According to PBE0-D3(BJ)//ωB97X-D3(BJ), the gas-phase dissociative ionization e⁻ + SbMe2(NiPr2) → SbMe(NiPr2) + CH3⁺ + 2 e⁻ (remark: not checked against measurements) has a 0 K thermochemical limit for the reaction of 12.39 eV.
At the PBE0-D3(BJ)//ωB97X-D3(BJ) level, the gas-phase dissociative ionization e⁻ + Ti(NMe2) → Ti + NMe2⁺ (rearranged) + 2 e⁻ (remark: not checked against measurements; a ground state's spin is unsure) shows a 0 K thermochemical limit for the reaction of 8.99 eV.
According to ωB97M-V//ωB97X-D3(BJ), the gas-phase dissociative ionization e⁻ + MnCp(C2H4)(CO)2 → MnCp(C2H4)(CO) + CO⁺ + 2 e⁻ (remark: not checked against measurements; the double hybrid and the other functionals disagree; a ground state's spin is unsure) has a 0 K thermochemical limit for the reaction of 15.51 eV.
At the PBE0-D3(BJ)//ωB97X-D3(BJ) level, the gas-phase dissociative ionization e⁻ + V(NtBu)I3 → VI3⁺ + NtBu + 2 e⁻ (remark: not checked against measurements; the double hybrid and the other functionals disagree) shows a 0 K thermochemical limit for the reaction of 12.24 eV.